First-principles data

* Sc5Ge3 (P63/mcm, hexagonal): r2SCAN crystallographic density D_x 4.57 g/cm3, energy relative to the most stable decomposition products -98 meV per atom, cohesive energy 4.89 eV/atom, D(E_F) 0.55 per eV per atom
* CuGa2AsSe2 (Cm): r2SCAN crystallographic density D_x 5.42 g/cm3, energy relative to the most stable decomposition products 24 meV per atom, cohesive energy 3.43 eV/atom